DFT results

| Formula | Symmetry | Functional | Remark | Result |
|---|---|---|---|---|
| Hg3ZnSe4 | Amm2 | MACE-MPA-0 (machine-learned potential) | - | Hill-averaged shear modulus G$_H$ 14.15 GPa; aggregate Young's modulus Y (VRH) 38.19 GPa; Voigt-Reuss-Hill Poisson ratio ν$_{VRH}$ 0.349; polycrystalline longitudinal sound velocity 2.949 km/s; isotropic aggregate V$_S$ 1.419 km/s; Debye temperature (elastic) 154.6 K |
| Mo3Co2Cu3 | R32 | r²SCAN | doubtful: a missing or small moment may come from starting with too little spin, or none | mass density 9.517 g/cm3; mean nearest-neighbour distance 2.459 Å; unit cell dimension a 6.921 Å; lattice parameter c 7.525 Å; Co-site bond length averaged over the 12 nearest neighbours 2.654 Å |
| ordered Sn$_{0.5}$Ge$_{0.5}$N | R$\bar{3}$m, No. 166 | PET-OMat-S (machine-learned potential) | - | single-crystal elastic constant C44 110.1 GPa; largest normal-mode wavenumber at the simulation cell's Brillouin-zone center 699.8 cm⁻¹; Voigt-Reuss-Hill Poisson ratio ν$_{VRH}$ 0.176; polycrystalline longitudinal sound velocity 6.425 km/s; isotropic aggregate V$_S$ 4.028 km/s; Debye temperature (elastic) 546.5 K |
| MoP2 | Cmc21 | PBEsol+SOC | - | electronic density of states near the Fermi level (within about 0.2 eV) 0.174 states/eV per atom |